DFT results

hafnium titanium vanadium nitride (HfTi2VN4) in No. 99, neutral v_N (next to 1 Hf, 1 Ti and 4 V), 32-site supercell | DFT (r2SCAN) | average outward displacement of the defect's nearest neighbors: -0.117 angstrom | displacement d_max of the most displaced host atom: 0.151 angstrom
rubidium palladium mercury chloride (Rb2PdHg2Cl8) in No. 12 | PBEsol+DMFT | largest screened d-shell local moment in the paramagnetic phase: 0.035 μB | largest instantaneous d-shell magnetic moment: 0.807 μB
Ga8P5As3 in No. 156, neutral V_Ga (site 2 of 8), pure-element reservoirs, 48-atom supercell | MACE-MPA-0+D3(BJ) (machine-learned potential) | E_f: 3.45 eV
intermetallic RhCo in No. 156 | DFT (r2SCAN) | enthalpy of formation: 0.05 eV atom⁻¹
zirconium nitride (Zr6N) in No. 162 | DFT (r2SCAN) | enthalpy of formation: -0.60 eV atom⁻¹
HgIrCl6 in C2, sheet, 1 layer | r2SCAN+D3(BJ) (remark: doubtful: the average over energy may be far from the value at the Fermi level itself, and can even change the other way) | N(E) within ~0.2 eV of E_F: 0.614 states/eV per atom
cobalt nickel zinc germanide (CoNiZnGe) in No. 216, neutral V_Zn, 32-site supercell | DFT (PBEsol) (remark: doubtful) | net spin magnetisation per cell: 5.739 μB
Sr3Mg2Zn7 in C2/m, (100) surface, 14.0 Å film | r2SCAN+SOC | work function φ: 3.02 eV
Y4SbBi3 in No. 13 | MS2 (remark: doubtful) | N(E) within ~0.4 eV of E_F: 0.148 states/eV per atom
manganese iron arsenide (Mn2FeAs) in No. 216 | DFT (r2SCAN) | N(E) within ~0.4 eV of E_F: 0.645 states/eV per atom | near-E_F spin polarization: -11.95 % | highest spin magnetic moment among all atomic sites: 3.532 μB
Sc4Te4Se in No. 12, P_Te (5-fold site), 1 out of 12 | hybrid DFT (HSE06) | ΔE_sub: -0.36 eV
kesterite-type Cu2ZnGeS4, Co_Ge, 1 out of 5 | DFT (PBEsol) | calculated E_gap (HOMO-LUMO): 0.000 eV
TlF, (010) film, about 9 Å thick | hybrid DFT (HSE06) | calculated E_g^dir: 4.375 eV
intermetallic Cu8Sn (110) in No. 139, 11.0 Å slab | DFT (LDA) (remark: doubtful: it includes the strain energy of another functional's geometry) | surface formation energy: 2.01 J/m2
molybdenum manganese arsenide (MoMnAs), (110)-oriented film, ca. 8 Å thick, in the ordered crystal's own setting, outermost Mn sites occupied by Cr | DFT (r2SCAN) (remark: doubtful) | work function φ: 4.58 eV
BaAg4Sb2 in P42/mnm, (001) surface, 11.2 Å film | hybrid DFT (HSE06) | calculated VBM–CBM gap: 0.00 eV